Computed values

1. 2H-VS2: r²SCAN+D3(BJ)+SOC magnetic moment 0.32 μB/atom